DFT results

HSE06 + spin-orbit coupling gives electrons in BaSr2(PO4)2 (R-3m) a (PF/τ)_max (300 K) of 11 ×10¹⁰ W/(m K² s), a (PF/τ)_max (600 K) of 29 ×10¹⁰ W/(m K² s) and a (PF/τ)_max (900 K) of 49 ×10¹⁰ W/(m K² s).
r²SCAN + spin-orbit coupling predicts that electrons in Sr3Al3NbSi2O14 (P321) (remark: The electrons are so heavy that they may hop rather than move in bands, which the calculation assumes) has a (PF/τ)_max (300 K) of 14 ×10¹⁰ W/(m K² s), a (PF/τ)_max (600 K) of 12 ×10¹⁰ W/(m K² s) and a (PF/τ)_max (900 K) of 9.6 ×10¹⁰ W/(m K² s).
HSE06 + spin-orbit coupling gives p-type transport in cubic SnO2 (Pa-3) a (PF/τ)_max (300 K) of 51 ×10¹⁰ W/(m K² s), a (PF/τ)_max (600 K) of 66 ×10¹⁰ W/(m K² s) and a (PF/τ)_max (900 K) of 68 ×10¹⁰ W/(m K² s).
r²SCAN + spin-orbit coupling gives holes in In2Se2S (I41md) a peak τ-scaled power factor σS²/τ at 300 K under the constraint abs(S) ≥ 100 μV K⁻¹ of 15 ×10¹⁰ W/(m K² s).
r²SCAN + spin-orbit coupling gives p-type transport in BaZnCr2O8 (R-3) a (PF/τ)_max (300 K) of 21 ×10¹⁰ W/(m K² s), a (PF/τ)_max (600 K) of 24 ×10¹⁰ W/(m K² s) and a (PF/τ)_max (900 K) of 23 ×10¹⁰ W/(m K² s).
HSE06 + spin-orbit coupling gives n-type conduction in Cd2GeAs4 (Pnma) a peak τ-scaled power factor σS²/τ at 300 K under the constraint abs(S) ≥ 100 μV K⁻¹ of 4.5 ×10¹⁰ W/(m K² s).
HSE06 + spin-orbit coupling gives p-type transport in In4SnS8 (R3m) a (PF/τ)_max (300 K) of 25 ×10¹⁰ W/(m K² s), a (PF/τ)_max (600 K) of 34 ×10¹⁰ W/(m K² s) and a (PF/τ)_max (900 K) of 43 ×10¹⁰ W/(m K² s).
r²SCAN + spin-orbit coupling predicts that p-type transport in Hg2CdSe3 (Cc) (remark: The undoped crystal's own electrons and holes change the coefficient by 10 μV/K or more up to 10¹⁹ per cm³ at 300 K, up to 10²⁰ at 600 K and up to 10²⁰ at 900 K, and the second set's often at heavier doping and lower temperature too. Those values, of which some even have their sign reversed, hang on the gap, and on giving electrons and holes the same relaxation time. r2SCAN can close a real gap) has a peak τ-scaled power factor σS²/τ at 300 K under the constraint abs(S) ≥ 100 μV K⁻¹ of 5.8 ×10¹⁰ W/(m K² s) and a peak τ-scaled power factor σS²/τ at 600 K under the constraint abs(S) ≥ 100 μV K⁻¹ of 27 ×10¹⁰ W/(m K² s).
HSE06 + spin-orbit coupling gives electrons in CuAu-ordered Ga2SbAs (P-4m2) a (PF/τ)_max (300 K) of 3.5 ×10¹⁰ W/(m K² s), a (PF/τ)_max (600 K) of 12 ×10¹⁰ W/(m K² s) and a (PF/τ)_max (900 K) of 28 ×10¹⁰ W/(m K² s).
r²SCAN + spin-orbit coupling gives holes in Na3AlAs2 (Ibam) a (PF/τ)_max (300 K) of 23 ×10¹⁰ W/(m K² s), a (PF/τ)_max (600 K) of 40 ×10¹⁰ W/(m K² s) and a (PF/τ)_max (900 K) of 44 ×10¹⁰ W/(m K² s).
r²SCAN + spin-orbit coupling predicts that n-type conduction in ErBi (Fm-3m) (remark: The undoped crystal's own electrons and holes change the coefficient by 10 μV/K or more up to 10²¹ per cm³ at 300 K, up to 10²¹ at 600 K and up to 10²¹ at 900 K, and the second set's often at heavier doping and lower temperature too. Those values hang on the overlap, and on giving electrons and holes the same relaxation time. r2SCAN can close a real gap. In the DFT code and without spin-orbit coupling, HSE06 gives these bands no gap) has a (PF/τ)_max (300 K) of 1.2 ×10¹⁰ W/(m K² s), a (PF/τ)_max (600 K) of 4.6 ×10¹⁰ W/(m K² s) and a (PF/τ)_max (900 K) of 9.9 ×10¹⁰ W/(m K² s).
HSE06 + spin-orbit coupling gives p-type transport in monoclinic As2Te3 a (PF/τ)_max (300 K) of 10 ×10¹⁰ W/(m K² s), a (PF/τ)_max (600 K) of 27 ×10¹⁰ W/(m K² s) and a (PF/τ)_max (900 K) of 43 ×10¹⁰ W/(m K² s).
HSE06 + spin-orbit coupling predicts that p-type transport in CaCdPb (P-62m) has a (PF/τ)_max (300 K) of 0.32 ×10¹⁰ W/(m K² s).
HSE06 + spin-orbit coupling gives p-type transport in In2SiTe (I-42d) a peak τ-scaled power factor σS²/τ at 300 K under the constraint abs(S) ≥ 100 μV K⁻¹ of 6.0 ×10¹⁰ W/(m K² s) and a peak τ-scaled power factor σS²/τ at 600 K under the constraint abs(S) ≥ 100 μV K⁻¹ of 22 ×10¹⁰ W/(m K² s).
r²SCAN + spin-orbit coupling predicts that n-type conduction in Ta2Pt3S8 (Pbam) (remark: The undoped crystal's own electrons and holes change the coefficient by 10 μV/K or more up to 10¹⁹ per cm³ at 900 K, and the second set's often at heavier doping and lower temperature too. Those values hang on the gap, and on giving electrons and holes the same relaxation time. r2SCAN usually makes a gap too narrow. HSE06 gives these bands a gap of 1.15 eV) has a (PF/τ)_max (300 K) of 11 ×10¹⁰ W/(m K² s), a (PF/τ)_max (600 K) of 23 ×10¹⁰ W/(m K² s) and a (PF/τ)_max (900 K) of 32 ×10¹⁰ W/(m K² s).
HSE06 + spin-orbit coupling predicts that holes in Rb2MgH4 (Pnma) has a (PF/τ)_max (300 K) of 9.9 ×10¹⁰ W/(m K² s), a (PF/τ)_max (600 K) of 14 ×10¹⁰ W/(m K² s) and a (PF/τ)_max (900 K) of 15 ×10¹⁰ W/(m K² s).